germanium (100) surface in the 2×1 reconstruction with one fluorine atom at each end of every dimer, etch step (*Ge)2(*GeF)GeF + HCl(g) → (*Ge)2GeClF + *GeHF (HCl breaking the Ge-Ge dimer bond), in-plane cell area of 1.28 nm²
functional: transition-state theory on r2SCAN+rVV10
remark: this method missed its lab check on barriers
log₁₀ of the barrier-crossing rate (s⁻¹ per free site) from the gas phase at 25 °C and 1 Torr: -9.7
log₁₀ of the barrier-crossing rate (s⁻¹ per free site) from the gas phase at 250 °C and 1 Torr: -4.1
log₁₀ of the barrier-crossing rate (s⁻¹ per free site) from the gas phase at 600 °C and 1 Torr: -1.0
log10 of the rate constant in s⁻¹ for reaction from the adsorbed state at 25 °C: -5.4
log10 of the rate constant in s⁻¹ for reaction from the adsorbed state at 250 °C: 2.4
log10 of the rate constant in s⁻¹ for reaction from the adsorbed state at 600 °C: 6.6

bare InAs(110) surface, reaction H2S → SH* + H* (dissociative adsorption), surface supercell of 1.57 nm²
functional: transition-state theory on HSE06-D3(BJ)//r2SCAN+rVV10
remark: r2SCAN+rVV10 missed its lab check on barriers
log10 r (r in s⁻¹ per free site), from the gas phase at 1 Torr and 200 °C: 0.4
log10 r (r in s⁻¹ per free site), from the gas phase at 1 Torr and 300 °C: 0.7
log10 r (r in s⁻¹ per free site), from the gas phase at 1 Torr and 400 °C: 0.9
log10 of the rate constant in s⁻¹ from the adsorbed state at 100 °C: -0.6
log10 of the rate constant in s⁻¹ from the adsorbed state at 200 °C: 2.1
log10 of the rate constant in s⁻¹ from the adsorbed state at 300 °C: 3.9

α-SiO2 (quartz) (10-10) with 7.6 vicinal Si–OH per nm², etch step (*O)2SiF2 + Cl2(g) → (*O)SiClF2 + *OCl (Cl2 breaking the Si-O back bond; once the site has reacted with 1 HF), in-plane cell area of 1.31 nm²
functional: transition-state theory on rev-vdW-DF2//r2SCAN+rVV10
remark: r2SCAN+rVV10 missed its lab check on barriers; a lower path may exist
log₁₀ of the barrier-crossing rate (s⁻¹ per free site) from the gas phase at 25 °C and 1 Torr: -41.1
log₁₀ of the barrier-crossing rate (s⁻¹ per free site) from the gas phase at 250 °C and 1 Torr: -22.6
log₁₀ of the barrier-crossing rate (s⁻¹ per free site) from the gas phase at 600 °C and 1 Torr: -12.6
log10 of the rate constant in s⁻¹ for reaction from the adsorbed state at 25 °C: -36.2
log10 of the rate constant in s⁻¹ for reaction from the adsorbed state at 250 °C: -15.6
log10 of the rate constant in s⁻¹ for reaction from the adsorbed state at 600 °C: -4.6

β-Si3N4(0001) with 6.0 NH2 and 6.0 NH per nm², reaction Al-N-H* + AlMe3 → Al-N-AlMe2* + CH4 (next cycle's ligand exchange; following N-H* + AlMe3 → N-AlMe2* + CH4 and then N-AlMe2* + NH3 → N-AlMe(NH2)* + CH4 and then N-AlMe(NH2)* + NH3 → N-Al(NH2)2* + CH4; the grafted Al is bonded to one N and two NH2 of the surface), 1.50 nm² cell
functional: transition-state theory on r2SCAN+rVV10
remark: this method missed its lab check on barriers; other bonds change too
log10 of the barrier-crossing rate in s⁻¹ per vacant site from the gas phase at 400 °C and 1 Torr: 4.3
log10 of the rate constant (s⁻¹) for reaction from the adsorbed state at 100 °C: -1.6
log10 of the rate constant (s⁻¹) for reaction from the adsorbed state at 200 °C: 1.4
log10 of the rate constant (s⁻¹) for reaction from the adsorbed state at 300 °C: 3.4
log10 of the rate constant (s⁻¹) for reaction from the adsorbed state at 400 °C: 4.7

bare GaSb(110), reaction H2O(g) → OH* + H* (dissociative adsorption; OH goes to the Ga atom and H to the Sb atom) at two bonded surface atoms (bare Ga and bare Sb), surface supercell of 1.58 nm²
functional: transition-state theory on RPBE//r2SCAN+rVV10
remark: r2SCAN+rVV10 missed its lab check on barriers
log10 r (r in s⁻¹ per free site), from the gas phase at 1 Torr and 400 °C: -4.8
log10 r (r in s⁻¹ per free site), from the gas phase at 1 Torr and 550 °C: -3.4
log10 r (r in s⁻¹ per free site), from the gas phase at 1 Torr and 700 °C: -2.3
log10 of the rate constant in s⁻¹ from the adsorbed state at 400 °C: 3.6
log10 of the rate constant in s⁻¹ from the adsorbed state at 550 °C: 5.3

H/Si0.5Ge0.5(100)-(2×1) at a coverage of one H on each dimer atom, etch step (*Ge)(*Si)(*SiH)GeF + HF(g) → (*Ge)(*SiH)GeF2 + *SiH (HF breaking the Ge-Si back bond), Ge centre, starting bond lengths Ge–F 1.77 Å, Ge–Si 2.40 Å, Ge–Si 2.46 Å, Ge–Ge 2.44 Å, 2.40 Å bond cleaved, surface area per cell 1.22 nm²
functional: transition-state theory on HSE06-D3(BJ)//r2SCAN+rVV10
remark: r2SCAN+rVV10 missed its lab check on barriers; one random arrangement of the alloy
log₁₀ of the barrier-crossing rate (s⁻¹ per free site) from the gas phase at 25 °C and 1 Torr: -21.3
log₁₀ of the barrier-crossing rate (s⁻¹ per free site) from the gas phase at 250 °C and 1 Torr: -10.9
log₁₀ of the barrier-crossing rate (s⁻¹ per free site) from the gas phase at 600 °C and 1 Torr: -5.3
log10 of the rate constant in s⁻¹ for reaction from the adsorbed state at 25 °C: -19.2
log10 of the rate constant in s⁻¹ for reaction from the adsorbed state at 250 °C: -5.7
log10 of the rate constant in s⁻¹ for reaction from the adsorbed state at 600 °C: 1.6

4H-SiC(0001) with a monolayer of H (one on each outermost Si atom), etch step (*C)3Si• + CHF3(g) → (*C)3SiF + CHF2(g) (the dangling bond taking F from CHF3), in-plane cell area of 0.98 nm²
functional: transition-state theory on HSE06-D3(BJ)//r2SCAN+rVV10 with a ωB97M-V cluster correction
remark: r2SCAN+rVV10 missed its lab check on barriers; on the hexagonally stacked one of this polytype's two terraces; semilocal DFT tends to lower or remove radicals' barriers
log₁₀ of the barrier-crossing rate (s⁻¹ per free site) from the gas phase at 25 °C and 1 Torr: -15.9
log₁₀ of the barrier-crossing rate (s⁻¹ per free site) from the gas phase at 250 °C and 1 Torr: -7.8
log₁₀ of the barrier-crossing rate (s⁻¹ per free site) from the gas phase at 600 °C and 1 Torr: -3.3
log10 of the rate constant in s⁻¹ for reaction from the adsorbed state at 25 °C: -7.3

2×2 Al-adatom reconstruction of clean AlN(0001), reaction Si2H6(g) → SiH3* + SiH3* (dissociative adsorption; SiH3 goes to the Al adatom and SiH3 to the Al rest atom) at an adatom and the nearest rest atom (bare Al and bare Al), simulation cell of area 1.00 nm²
functional: transition-state theory on RPBE//r2SCAN+rVV10
remark: r2SCAN+rVV10 missed its lab check on barriers; one fragment hasn't reached its own site; the saddle may be that of another motion
log10 of the barrier-crossing rate in s⁻¹ per vacant site from the gas phase at 1100 °C and 1 Torr: 1.3
log10 of the barrier-crossing rate in s⁻¹ per vacant site from the gas phase at 1350 °C and 1 Torr: 1.4
log10 of the barrier-crossing rate in s⁻¹ per vacant site from the gas phase at 1600 °C and 1 Torr: 1.5

(110) ZnF2 surface, ligand transfer F* + SiBr4 → Br* + SiFBr3, which hands Br to a top Zn atom (originally bonded to 5 F), cell area 1.65 nm²
functional: transition-state theory on RPBE//r2SCAN+rVV10
remark: r2SCAN+rVV10 missed its lab check on barriers
log10 r (r in s⁻¹ per free site) from the gas phase at 1 Torr, 150 °C: -13.0
log10 r (r in s⁻¹ per free site) from the gas phase at 1 Torr, 250 °C: -10.5
log10 r (r in s⁻¹ per free site) from the gas phase at 1 Torr, 350 °C: -8.7

hydroxylated m-ZrO2(-111) with 4.5 bridging OH per nm², reaction O-Zr(NEt2)3* + H2O → O-Zr(NEt2)2(OH)* + HNEt2 (co-reactant's ligand exchange; following O-H* + Zr(NEt2)4 → O-Zr(NEt2)3* + HNEt2; the grafted Zr is bonded to two O of the surface), simulation cell of area 1.33 nm²
functional: transition-state theory on HSE06-D3(BJ)//r2SCAN+rVV10
remark: r2SCAN+rVV10 missed its lab check on barriers; the barrier may be largely the molecule's release from another site
log10 of the barrier-crossing rate in s⁻¹ per vacant site from the gas phase at 300 °C and 1 Torr: 0.7
log10 of the barrier-crossing rate in s⁻¹ per vacant site from the gas phase at 400 °C and 1 Torr: 0.9
log10 of the rate constant (s⁻¹) for reaction from the adsorbed state at 100 °C: -4.1
log10 of the rate constant (s⁻¹) for reaction from the adsorbed state at 200 °C: -0.5
log10 of the rate constant (s⁻¹) for reaction from the adsorbed state at 300 °C: 1.9
log10 of the rate constant (s⁻¹) for reaction from the adsorbed state at 400 °C: 3.5

Si(110):F (1 F per top Si), etch step (*Si)(*SiF)2SiF + F2(g) → (*Si)(*SiF)SiF2 + *SiF2 (F2 breaking the Si-Si chain bond), in-plane cell area of 1.25 nm²
functional: transition-state theory on HSE06-D3(BJ)//r2SCAN+rVV10 with a ωB97M-V cluster correction
remark: r2SCAN+rVV10 missed its lab check on barriers; a lower path may exist; for an etchant aimed at that atom, though a free one may go elsewhere
log₁₀ of the barrier-crossing rate (s⁻¹ per free site) from the gas phase at 25 °C and 1 Torr: -2.6
log₁₀ of the barrier-crossing rate (s⁻¹ per free site) from the gas phase at 250 °C and 1 Torr: 0.0
log₁₀ of the barrier-crossing rate (s⁻¹ per free site) from the gas phase at 600 °C and 1 Torr: 1.6

otherwise clean GaN(10-10) containing one In in the nearest equivalent top site not bonded to the site, reaction NH3(g) + CH3* → NH2* + CH4(g) (exchange with a surface group; the molecule's H atom bonds to the surface group's C atom, and the rest of the molecule stays on the surface) at a surface Ga atom, adjacent N-H group, surface supercell of 1.32 nm²
functional: transition-state theory on rev-vdW-DF2//r2SCAN+rVV10
remark: not checked against measurements; a higher saddle may lie on the way; the barrier may be largely the molecule's release from another site; the saddle may be that of another motion
log10 r (r in s⁻¹ per free site), from the gas phase at 1 Torr and 700 °C: 2.9
log10 r (r in s⁻¹ per free site), from the gas phase at 1 Torr and 900 °C: 3.0
log10 r (r in s⁻¹ per free site), from the gas phase at 1 Torr and 1100 °C: 3.1
log10 of the rate constant in s⁻¹ from the adsorbed state at 700 °C: 7.1
log10 of the rate constant in s⁻¹ from the adsorbed state at 900 °C: 8.4
log10 of the rate constant in s⁻¹ from the adsorbed state at 1100 °C: 9.3